First-principles data

| Formula | Symmetry | System | expt. | Theory | Remark | Result |
|---|---|---|---|---|---|---|
| SrMgZnAl | F$\bar{4}$3m | under an applied pressure of 1.5 GPa | - | PBEsol+SOC | - | electronic density of states near the Fermi level (within about 0.2 eV) 0.332 states/eV per atom |
| ReNi2 | Cmcm | - | - | r2SCAN-L | - | electronic density of states near the Fermi level (within about 0.2 eV) 0.769 states/eV per atom |
| beta-LiAl | Fd-3m | +2.25% biaxial strain in the (110) plane | - | r²SCAN | - | electronic density of states near the Fermi level (within about 0.2 eV) 0.155 states/eV per atom; average v$_{F}$ 5.466 10⁵ m/s; isotropically averaged Drude plasma energy 2.671 eV; strain energy 6.195 meV per atom; mean in-plane stress (negative in compression) 2.671 GPa |
| RuAuZn$_{2}$ | P4/mmm | - | - | vdW-DF3-opt1 | - | electronic density of states near the Fermi level (within about 0.2 eV) 0.396 states/eV per atom; average v$_{F}$ 5.170 10⁵ m/s |
| ScAu5 | F-43m | - | - | r²SCAN | - | electronic density of states near the Fermi level (within about 0.2 eV) 0.569 states/eV per atom; VRH shear modulus G 26.91 GPa; isotropic Young's modulus in the Voigt–Reuss–Hill (VRH) scheme 75.84 GPa; elastic constant C$_{11}$ 170.6 GPa; elastic constant C$_{12}$ 123.2 GPa; elastic constant C$_{44}$ 29.30 GPa |
| Nb2V3Al | R-3m | - | - | PBEsol | - | electronic density of states near the Fermi level (within about 0.2 eV) 1.020 states/eV per atom; VRH shear modulus G 70.91 GPa; isotropic Young's modulus in the Voigt–Reuss–Hill (VRH) scheme 188.3 GPa; elastic constant C$_{11}$ 265.0 GPa; elastic constant C$_{12}$ 167.3 GPa; elastic constant C$_{13}$ 111.3 GPa |
| YAl | Pm-3m | - | - | HSEsol | - | electronic density of states near the Fermi level (within about 0.2 eV) 0.255 states/eV per atom; average v$_{F}$ 7.412 10⁵ m/s |
| AuAs | Cmcm | constrained to the AuSb lattice | - | HSE06 | doubtful: it relaxed to a cell whose proportions differ from the given one's by over 8% | electronic density of states near the Fermi level (within about 0.2 eV) 0.393 states/eV per atom; average v$_{F}$ 5.463 10⁵ m/s |
| La$_{2}$SnSe | R$\bar{3}$m | - | - | SCAN+rVV10 | - | electronic density of states near the Fermi level (within about 0.2 eV) 0.397 states/eV per atom; average v$_{F}$ 3.662 10⁵ m/s |
| GaAl$_{3}$N$_{2}$Sb$_{2}$ | P3m1 | - | - | HISS+SOC | - | electronic density of states near the Fermi level (within about 0.2 eV) 0.165 states/eV per atom |
| Zr2AgIn | Pmmm | - | - | PBEsol | - | electronic density of states near the Fermi level (within about 0.2 eV) 0.871 states/eV per atom; average v$_{F}$ 4.350 10⁵ m/s; VRH shear modulus G 45.29 GPa; isotropic Young's modulus in the Voigt–Reuss–Hill (VRH) scheme 119.6 GPa; isotropically averaged Drude plasma energy 5.286 eV; (ρλ)_avg over directions 9.339 10⁻¹⁶ Ω m² |
| Pd$_{5}$CdSe | P4/mmm | - | - | vdW-DF3-opt1 | - | electronic density of states near the Fermi level (within about 0.2 eV) 0.298 states/eV per atom |
| Ca$_{2}$RuIrGaSi | Pmm2 | strained +2.25% in shear between [010] and [100] | - | r²SCAN | - | electronic density of states near the Fermi level (within about 0.2 eV) 0.270 states/eV per atom; strain energy 2.490 meV per atom; stress in shear 1.723 GPa |
| BaMgCu | P4/nmm | constrained to the BaMgAu lattice | - | HISS | doubtful: it relaxed to a cell whose proportions differ from the given one's by over 8% | electronic density of states near the Fermi level (within about 0.2 eV) 0.738 states/eV per atom |
| Co$_{6}$SiGe$_{2}$ | P$\bar{6}$2m | - | - | OFR2 | - | electronic density of states near the Fermi level (within about 0.2 eV) 1.106 states/eV per atom; degree of spin polarisation around E$_{F}$ -62.45 %; highest spin moment of any atom 1.052 μ_B |
| PdCu$_{2}$Ga | P4/mmm | - | - | r²SCAN | - | electronic density of states near the Fermi level (within about 0.2 eV) 0.409 states/eV per atom; average v$_{F}$ 6.798 10⁵ m/s |
| CaGa$_{3}$Al$_{4}$ | P4/mmm | - | - | HSE06 | - | electronic density of states near the Fermi level (within about 0.2 eV) 0.249 states/eV per atom |
| Ge2In2Te5 | P-3m1 | - | - | LDA (VWN)+SOC | - | electronic density of states near the Fermi level (within about 0.2 eV) 0.246 states/eV per atom |
| Nb2CSb MAX phase | P63/mmc | - | - | LDA (VWN)+SOC | - | electronic density of states near the Fermi level (within about 0.2 eV) 0.548 states/eV per atom |
| Hf$_{3}$CN$_{2}$ | Immm | - | - | optB88-vdW | - | electronic density of states near the Fermi level (within about 0.2 eV) 0.256 states/eV per atom |
| NiPSe | Pmn2$_{1}$ | - | - | r2SCAN+rVV10 | - | electronic density of states near the Fermi level (within about 0.2 eV) 0.548 states/eV per atom |
| CdGePAs | R3m | - | - | HSE06 | - | electronic density of states near the Fermi level (within about 0.2 eV) 0.086 states/eV per atom |
| AlRuGa | Cmcm | constrained to the MgRuGa lattice | - | HSE06 | doubtful: the average over energy may be far from the value at the Fermi level itself, and can even change the other way | electronic density of states near the Fermi level (within about 0.2 eV) 0.131 states/eV per atom |
| MAX-phase Ti$_{2}$GaN | - | constrained to the Ti$_{2}$AlN lattice | - | LDA | - | electronic density of states near the Fermi level (within about 0.2 eV) 0.399 states/eV per atom |
| Ir$_{2}$Rh | Immm | - | - | BEEF-vdW | - | electronic density of states near the Fermi level (within about 0.2 eV) 1.089 states/eV per atom; average v$_{F}$ 5.058 10⁵ m/s |
| Au5Tl | Cmmm | - | - | HSE06 | - | electronic density of states near the Fermi level (within about 0.2 eV) 0.247 states/eV per atom |
| Y$_{6}$Al$_{2}$C | Fm$\bar{3}$m | constrained to the Y$_{6}$Al$_{2}$O lattice | - | r²SCAN | doubtful: the average over energy may be far from the value at the Fermi level itself, and can even change the other way | electronic density of states near the Fermi level (within about 0.2 eV) 0.635 states/eV per atom |
| Sc$_{2}$CuAl$_{3}$ | Cm | - | - | r2SCAN+SOC | - | electronic density of states near the Fermi level (within about 0.2 eV) 0.623 states/eV per atom |
| LaPdPb | P63mc | - | - | rev-vdW-DF2 | - | electronic density of states near the Fermi level (within about 0.2 eV) 0.676 states/eV per atom |
| W$_{2}$NiB$_{2}$ | Immm | - | - | PBEsol | - | electronic density of states near the Fermi level (within about 0.2 eV) 0.302 states/eV per atom; VRH shear modulus G 208.2 GPa; isotropic Young's modulus in the Voigt–Reuss–Hill (VRH) scheme 521.0 GPa; Voigt-Reuss-Hill Poisson ratio ν$_{VRH}$ 0.251; aggregate compressional wave velocity V$_{P}$ 6.543 km/s; transverse elastic wave velocity in the polycrystal 3.773 km/s |
| TiIr3 | Pm-3m | on the lattice of TiNi3 | - | PBEsol+SOC | - | electronic density of states near the Fermi level (within about 0.2 eV) 0.469 states/eV per atom |
| A15 Fe | - | - | Fe (γ (fcc)): ordered moment 0.7 μB (for Fe, precipitates in fcc copper, 1.5-4.6 K, neutron diffraction) | r2SCAN+rVV10 | - | electronic density of states near the Fermi level (within about 0.2 eV) 0.759 states/eV per atom; degree of spin polarisation around E$_{F}$ -66.89 %; highest spin moment of any atom 2.809 μ_B |